Within HSE06 ΔSCF on r²SCAN+rVV10 geometries, a surface Hf atom (bonded to 5 O and N, and to Br of the adsorbate; 1.2 Å below the adsorbate-free surface's top heavy atom) beside reacted HBr (split into Br (on Hf) and H (on O)) on aminated monoclinic HfO2(001), with 3.8 bridging NH2 and 3.8 bridging OH per nm² (coverage 0.95 per nm²) (remark: its lab check passed, but had no case like this; the surface is metastable, as it has a lower form; its calibration, in a metal, may not carry over; other products may be lower; less sure for a transition metal in a compound) is found to have a Hf 4f7/2 BE (vs. E_vac of the adsorbate-free surface, one-point calibration to experiment) of 20.55 eV.